First-principles data

An O atom (bonded to 2 In and 1 Zn; 3.73 Å from the defect) at interstitial H (charge -1; as a hydroxyl; nearest metals Ga at 2.4 Å, In at 2.5 Å, Zn at 2.6 Å, In at 2.6 Å and Ga at 3.5 Å) in amorphous InGaZnO4 quenched at 3 K/ps was studied in HSE06 on r2SCAN geometries (remark: such values missed their lab check; a learned potential made the glass; metals trap two of the electrons, and in HSE06 such forms are almost never as stable as charge +1; includes a lasting rearrangement of the glass), where its NQCC C_Q for ¹⁷O equals 5.14 MHz.